{"compound": "initially bare CoSi2(111), ending in a Si-Co-Si trilayer, after adsorbing 12.8 S per nm²", "system": "1.10 nm² cell", "method": "r²SCAN+rVV10", "remark": "a rebuilt layer, which a real surface needn't reach", "mean Bader charge (added S bonded to 1 Co and 2 Si, with at least one of those over 0.6 Å above it) [e]": -1.24, "mean S-Co bond length (added S bonded to 1 Co and 2 Si, with at least one of those over 0.6 Å above it) [Å]": 2.354, "mean S-Si bond length (added S bonded to 1 Co and 2 Si, with at least one of those over 0.6 Å above it) [Å]": 2.186}
{"compound": "rearranged fluorinated hex-La2O3(0001) with F, F-substituted at 3.3 O per nm² (2 F per O)", "system": "1.20 nm^2 surface supercell", "method": "r²SCAN+rVV10", "remark": "a rebuilt layer, which a real surface needn't reach; the slab may be too thin", "average net charge from Bader analysis per added F atom coordinated by 4 La and located over 0.6 Å lower than at least one of them [e]": -0.82, "mean bonded F–La interatomic distance for introduced fluorine (coordinated by 4 La, at least one exceeding its height by more than 0.6 Å) [Å]": 2.551}